Calculated properties

α-cristobalite SiO2(101) with 4.9 single silanols per nm², reaction O-SiHCl2* + O3 → O-SiCl2(OOOH)* (oxidant's insertion; following O-H* + SiHCl3 → O-SiHCl2* + HCl; the grafted Si is bonded to one O of the surface), 1.63 nm² cell; transition-state theory on HSE06-D3(BJ)//r²SCAN+rVV10 (remark: not checked against measurements; one determinant describes ozone poorly); log10(k/s⁻¹) from the adsorbed state at 300 °C: 7.9
monoclinic HfO<sub>2</sub>, pair made of a Nb atom occupying a Hf lattice site and an O vacancy, charge -1, spin 1, on the O site with 4 Hf at a mean 2.20 Å, about C1 symmetry, nucleus: O with 2 Hf at 2.00 to 2.07 Å and 1 Nb at 2.14 Å, 2.14 Å from the atom with the most spin; DFT-HSE06; isotropic hyperfine parameter a for ¹⁷O: 2.36 MHz; A<sub>dip</sub>(¹⁷O) (A∥ = A<sub>iso</sub> + 2A_dip): -1.92 MHz; nuclear quadrupole coupling constant of ¹⁷O: -1.36 MHz; EFG asymmetry (V<sub>xx</sub> − V<sub>yy</sub>)/V<sub>zz</sub>: 0.66; local spin population from Voronoi analysis: 0.075 electrons; local s-channel spin population (PAW-sphere projection): -0.001 electrons
Si-I, pair made of a substitutional Zn atom and O at an interstitial site, spin state with total moment 0 μB for defect charge 0 and 1 μB for defect charge -1, metastable form of the defect at charge 0; DFT-r2SCAN (remark: such values missed their lab check); luminescence band width at 0 K for capture of a hole by the defect with charge -1: 0.10 eV
zinc blende AsGa (F-43m, no. 216), Fe at an interstitial site, charge +2, spin 2, about C3v symmetry, nucleus: Ga with 4 As at 2.43 to 2.55 Å, 5.02 Å from the atom with the most spin, mean of 3 alike; DFT-HSE06; local spin population from Voronoi analysis: 0.018 electrons; local s-channel spin population (PAW-sphere projection): 0.001 electrons; p-orbital spin population in the atom's PAW sphere: 0.013 electrons; d contribution to the site's PAW-sphere spin magnetisation: 0.003 electrons